Simulation summary

crystal; symmetry; method; result; measured
K2Ag4Te2Se; C2/m; r2SCAN+rVV10; "density ρ 5.80 g/cc; energy above the lowest-energy combination of other phases 1 meV atom⁻¹; cohesive energy (E_coh) 3.03 eV per atom"; -
Nd₂Pd₃Sb₄; Pnma, #62; r2SCAN+rVV10; "density ρ 8.70 g/cc; energy above the lowest-energy combination of other phases 31 meV atom⁻¹; electronic density of states at the Fermi level N(EF) 0.35 per eV per atom"; -
CaFe2ScN3; R3m; r²SCAN; "density ρ 4.84 g/cc; energy above the lowest-energy combination of other phases 133 meV atom⁻¹; cohesive energy (E_coh) 5.15 eV per atom; electronic density of states at the Fermi level N(EF) 0.08 per eV per atom"; -
LiCa₂Mn₂P₃; P6₃/mmc, #194; r²SCAN; "density ρ 3.07 g/cc; energy above the lowest-energy combination of other phases 78 meV atom⁻¹; cohesive energy (E_coh) 3.79 eV per atom"; -
tetragonal cesium azide; -; r²SCAN; "density ρ 3.33 g/cc; cohesive energy (E_coh) 3.95 eV per atom"; density 3.5 g/cm³ (approximate)
copper(I) selenide; P4₁2₁2, #92; r2SCAN+rVV10; "density ρ 6.96 g/cc; cohesive energy (E_coh) 3.70 eV per atom"; "Cu2Se (phase not stated): cohesive energy 3.34 eV per atom (heats of formation); Cu2Se (α, Fm-3m): density 6.8 g/cm³"
MgMn₄Ge₃; Pnma, #62; r²SCAN; "density ρ 6.36 g/cc; energy above the lowest-energy combination of other phases 53 meV atom⁻¹; cohesive energy (E_coh) 3.46 eV per atom; electronic density of states at the Fermi level N(EF) 0.41 per eV per atom"; -
BaNiAlSi₂; P3m1, #156; r²SCAN; "density ρ 4.42 g/cc; energy above the lowest-energy combination of other phases 182 meV atom⁻¹; cohesive energy (E_coh) 4.29 eV per atom; electronic density of states at the Fermi level N(EF) 0.61 per eV per atom"; -
CaHf₅Pd; C2/m, #12; r²SCAN; "density ρ 10.71 g/cc; energy above the lowest-energy combination of other phases 59 meV atom⁻¹; electronic density of states at the Fermi level N(EF) 0.68 per eV per atom"; -
InThMo₂N₅; P2, #3; r²SCAN; "density ρ 8.72 g/cc; energy above the lowest-energy combination of other phases 142 meV atom⁻¹; cohesive energy (E_coh) 5.56 eV per atom; electronic density of states at the Fermi level N(EF) 0.13 per eV per atom"; -
zinc-blende MgSe; F-43m; r2SCAN+rVV10; "density ρ 3.29 g/cc; energy above the lowest-energy combination of other phases 24 meV atom⁻¹; cohesive energy (E_coh) 3.71 eV per atom"; "MgSe (phase not stated): cohesive energy 662 kJ/mol, or 3.43 eV per atom (heats of formation); MgSe (rock salt, Fm-3m): density 4.21 g/cm³"
Cu₂MnFeO₄; P1̄, #2; r2SCAN+U; "density ρ 5.46 g/cc; energy above the lowest-energy combination of other phases 10 meV atom⁻¹"; -
NaZnBi6; R3m; r²SCAN; "density ρ 8.39 g/cc; energy above the lowest-energy combination of other phases 25 meV atom⁻¹; cohesive energy (E_coh) 2.11 eV per atom; electronic density of states at the Fermi level N(EF) 0.10 per eV per atom"; -
aluminum phosphate; Cc, #9; r²SCAN; "density ρ 2.15 g/cc; energy above the lowest-energy combination of other phases 203 meV atom⁻¹; cohesive energy (E_coh) 5.71 eV per atom"; AlPO4 (berlinite, P3121): density 2.64 g/cm³
calcium zirconium borate; R3̄, #148; r²SCAN; "density ρ 3.65 g/cc; energy above the lowest-energy combination of other phases 6 meV atom⁻¹; cohesive energy (E_coh) 6.86 eV per atom"; -
VPdCuP₂; P2₁/m, #11; r2SCAN+rVV10; "density ρ 7.03 g/cc; energy above the lowest-energy combination of other phases 174 meV atom⁻¹; cohesive energy (E_coh) 4.52 eV per atom; electronic density of states at the Fermi level N(EF) 0.50 per eV per atom"; -